DFT results

According to r2SCAN-D4//ωB97X-D3(BJ), the gas-phase dissociative ionization e⁻ + AlH(NEtMe2) → Al(NEtMe2) + H⁺ + 2 e⁻ (remark: not checked against measurements) has a thermodynamic energy threshold E_thr at 0 K of 16.60 eV. According to r2SCAN+rVV10, one H2O molecule on free-standing monolayer h-BN with a divacancy (dissociated and chemisorbed) (remark: bonds of the sheet break open; one such state, which may not be the lowest) has a calculated Γ-point energy gap Eg in a supercell with 70 sheet atoms of 5.17 eV. According to scalar-relativistic LDA, an isolated pair of neutral Mn and Xe atoms (lowest electronic state found, head-on collision, by centre-of-mass energy) (remark: not checked against measurements) has a closest-approach distance at 1000 eV of 0.619 angstrom and a closest-approach distance at 3000 eV of 0.4431 angstrom. At the ωB97X-D3(BJ) level, the transition state of the gas-phase protolysis SiHCl3 + CH3CH(CH3)OH → SiCl3OCH(CH3)2 + H2 (singlet path) shows a length of the Si-H bond being cleaved of 1.69 angstrom, a Mayer bond order (MBO) of the Si–H bond being broken of 0.57, a length of the H-O bond being cleaved of 1.15 angstrom, a Mayer bond order (MBO) of the H–O bond being broken of 0.46, an interatomic distance R(Si-O) of the incipient bond of 1.76 angstrom and a Si–O Mayer bond order (forming bond) of 0.84.